Computed values

ZrGeTe in P4/nmm / optB88-vdW / calculated energy gap between occupied and unoccupied states 0.000 eV